Calculated properties

compound  space group  system  functional  remark  result
Ir(CH2CHCH2)3 adsorbed on O-precovered Ir(111) with 7.4 O atoms per nm²  -  1.61 nm² cell  rev-vdW-DF2  this method missed its lab check on clean surfaces; it binds differently on the clean surface  E_ads − E_ads(clean surface), positive if weaker 0.06 eV
carbon diffusing through bulk copper  -  -  RPBE  the same calculation in r2SCAN missed its lab check  interstitial C hop barrier 1.06 eV
copper dialuminide (CuAl2)  I4/mcm  interstitial C paired with Ru substituting for Cu, θ phase structure, 96-site supercell, 3.92 Å apart, sharing 1 host neighbour, C beside 4 Al  PBEsol on rescaled r²SCAN geometries  not checked against measurements; may not be converged with the k-mesh  binding energy E_b (positive values indicate an attractive interaction) 0.065 eV
gas-phase ion-pair formation e⁻ + PdCpH → PdCp⁺ + H⁻ + e⁻  -  -  PBE0-D3(BJ)//ωB97X-D3(BJ)  not checked against measurements  thermochemical threshold at 0 K 8.63 eV
bare rutile SnO2(110)  -  ordered monolayer of the sulfonic acid C4H10O3S (R-SO3H → RSO3* + H*, R = butyl, H* on a surface anion)  optB88-vdW on rev-vdW-DF2 geometries  not checked against measurements; sensitive to the slab's thickness; a small difference, which magnifies errors; at one density or more, not every molecule is bonded to the surface  incremental reaction energy per added molecule (3.11 → 4.66 nm⁻², negative if exothermic) -1.5 eV
sapphire (aluminum(III) oxide)  -  (Ga_Al + Mg_Al) complex, charge 0, spin 1/2, about C1 symmetry, nucleus: O with 2 Al at 1.84 to 1.95 Å and 1 Mg at 2.02 Å, with the most spin  r²SCAN on HSE06 geometries  in a test radical the isotropic part was over 25% off the all-electron value  a_iso(¹⁷O) -76.0 MHz; uniaxial hyperfine constant b of the oxygen-17 nucleus (A∥ = a + 2b) -94.7 MHz
amorphous In-Ga oxide (In:Ga = 1:5)  -  O atom (neighbours Ga at 1.81 Å (which has 4 O), Ga at 1.91 Å (4 O), Ga at 2.01 Å (6 O); 3.63 Å from the defect) at an O vacancy (charge 0; the missing O was bonded to 3 Ga; nearest metals Ga at 1.4 Å, Ga at 1.8 Å, Ga at 2.2 Å, Ga at 3.4 Å and Ga at 3.4 Å)  LAK with a full core hole on r²SCAN geometries  such values missed their lab check; a learned potential made the glass  defect-induced shift of the same atom's O K-edge onset -0.24 eV; shift in the center of gravity of the O K-edge absorption relative to the same atom without the defect -0.12 eV
wurtzite ZnO  P63mc  vanadium (V, which isn't a vacancy) on Zn's site, charge +1, spin 1, about C3v symmetry, nucleus: V with 4 O at 1.91 to 1.92 Å, part of the defect and with the most spin  DFT-HSE06  -  ∫(ρ↑ − ρ↓) dV over the atom's Voronoi cell 1.848 electrons; s-orbital spin population in the atom's PAW sphere 0.012 electrons; PAW-sphere p spin population of the atom 0.009 electrons; atomic d spin population ρ_d (PAW sphere) 1.820 electrons
Pd on Mo's site in amorphous MoN  -  mean over sites  RPBE on r²SCAN geometries  not checked against measurements; a learned potential made the glass; only 1 site gave a value; sites were chosen for an easy hop of the host's atom  binding energy of the solute–V_Mo pair at neighbouring sites (positive = bound) 0.56 eV; relative activation energy for vacancy hopping vs Mo (barrier difference less binding) -1.25 eV
RuAl(110) with 1.0 Cl per nm² on the terrace  -  etch step *RuCl2 + *Cl → RuCl3(g) (the Ru is an adatom, and takes Cl from the terrace), 1.00 nm² cell  r²SCAN+rVV10  not checked against measurements; r2SCAN+rVV10's magnetism here may be an artefact; the open-shell product is less sure  E_a,overall (largest rise from any state to a later one, incl. desorption) 5.43 eV
O-deficient antipolar orthorhombic (Pbca) Hf0.5Zr0.5O2 with 1.56% of the O sites vacant, uncompensated  -  clamped to the polar phase's (111) plane at 0% biaxial strain, in its own lowest orientation, one quasi-random Hf16Zr16O63 cell  r²SCAN+rVV10  not checked against measurements  total energy difference with respect to the Pca2_1 ferroelectric film -17.6 meV per formula unit
(100) surface of β-ZrF4 with one ZrF4 unit added  -  reaction ZrBr* + F* + HBr(g) → ZrBr2* + HF(g) at the added Zr atom (originally bonded to 6 F), 1.54 nm² cell  ωB97M-V//r²SCAN+rVV10  not checked against measurements  ΔE_rxn for the ligand-uptake step 0.23 eV
gaseous dmae  -  name: 2-dimethylaminoethoxyl radical  binary-encounter-Bethe (BEB) theory on Hartree-Fock orbitals with an ωB97M-V threshold  not checked against measurements  Maxwellian-averaged ionization rate coefficient at an electron temperature of 2 eV 3.3e-16 m³/s; Maxwellian-averaged ionization rate coefficient at an electron temperature of 3 eV 2.4e-15 m³/s
reaction [Cu(H2O)4]⁺ + C5H10NO2S⁻ ⇌ [Cu(C5H10NO2S)(H2O)2] + 2 H2O in aqueous solution  -  ligand, in any protonation state: L-methioninate  ωB97M-V/SMD//B3LYP-D4 with 12 explicit outer waters  this method missed its lab check; the method's mean absolute error on like measurements is 2.5 log units  base-10 logarithm of the binding constant K at 25 °C 8.8; standard reaction Gibbs energy at 25 °C -50.4 kJ/mol
surface reaction Rh(acetylacetonate)* + H* → Rh* + acetylacetone* on Rh(100)  -  Hacac: acetylacetone (enol), acac: acetylacetonate  optB88-vdW//rev-vdW-DF2  the same calculation in rev-vdW-DF2 missed its lab check  E_act vs. separately adsorbed reactants 1.13 eV
gaseous Y(phen)(acac)3  -  from the crystal with space group P21/c, 4 formula units per primitive cell, hypothetical packing copied from the Er analogue  rev-vdW-DF2  -  dipole moment 6.27 D; average yttrium–oxygen bond length 2.312 Å; average yttrium–nitrogen bond length 2.583 Å
wurtzite aluminium nitride  P63mc  point defect Mo_Al, net spin 1 μB at charge +2 and 2 μB at charge +1  DFT-r2SCAN  such energies were too low in their lab check  vertical PL energy, conduction band electron captured by the defect at q = +2 3.01 eV; vertical optical ionization energy, electron to the conduction band, initial charge state +1 4.44 eV; classical (Franck-Condon) emission energy for radiative hole capture at charge +1 0.47 eV; vertical absorption energy for exciting a valence band electron to the defect at charge +2 1.90 eV
cubic Y2O3  Ia-3  F on O's site, net spin 0 μB at charge +1 and 1 μB at charge 0  DD-r²SCAN  such values missed their lab check  vertical optical ionization energy, electron to the conduction band, initial charge state 0 2.45 eV
dissociation of adsorbed H2O into adsorbed OH and H on Cl-precovered Mo(110) (8.9 Cl atoms per nm²)  -  1.12 nm² cell  RPBE//rev-vdW-DF2  the barrier may be too high, as the path starts above the reactants' lowest state; the layer rearranges into a higher form than its reference, and a lower one may exist  barrier height from the adsorbed reactant to the transition state 1.65 eV; E_a,app (from the gas-phase reactant) 1.73 eV
a-In–Ga–Zn–O with cation ratio In:Ga:Zn = 2:3:1  -  O atom (bonded to 2 In and 1 Ga; 3.40 Å from the defect) at an O vacancy (charge +2; the missing O was bonded to 2 In, 1 Ga and 1 Zn; nearest metals In at 2.1 Å, Ga at 2.2 Å, In at 2.3 Å, Zn at 2.6 Å and In at 3.2 Å)  DFT-r2SCAN  not checked against measurements; a learned potential made the glass; without the cell's charged background, about 0.2 eV higher per unit of positive charge; with the core hole its sign may differ  initial-state O 1s core-level shift (CLS) from the mean O binding energy in the defect-free film -0.57 eV; initial-state ΔBE(O 1s) vs. the same atom without the defect 0.12 eV
BiSbTe3  P2/m  point defect Al_Sb, an ordered alloy  DD-RSH-CAM  a further charge may be stable; this method missed its lab check  sole stable charge state 0.00 e
Ge(100)-(2×1), with one SH and one H on each dimer, and every SH on the same side of the row  -  band of the Hf-N stretch of N bonded to two C and Hf (mixed with the rock of CH3 bonded to N; symmetric N-C stretch of CH3 bonded to N; 2 modes per cell) at the reacting site after the step S-H* + Hf(NMe2)4 → S-Hf(NMe2)3* + HNMe2, 1.3 nm² cell  rev-vdW-DF2  the product may have lower forms  ⟨d⟩ of the stretching bonds 2.017 Å
the gas-phase abstraction InCl3 + GeH3 → InCl2 + GeH3Cl  -  -  ωB97M-V//ωB97X-D3(BJ)  -  ΔH_rxn at 298 K -47.7 kJ/mol; ΔG of reaction at 100 °C and 1 bar -51.5 kJ/mol; ΔG of reaction at 200 °C and 1 bar -52.7 kJ/mol; ΔG of reaction at 300 °C and 1 bar -54.0 kJ/mol; ΔG of reaction at 400 °C and 1 bar -55.2 kJ/mol
elemental ruthenium (Ru)  Fm-3m  in shear on (111) along [1-10], other stresses relaxed  DFT-PBEsol  the same calculation in r2SCAN missed its lab check; in r2SCAN an instability sets in before the peak  τ_ideal (true shear stress, first peak) 27.4 GPa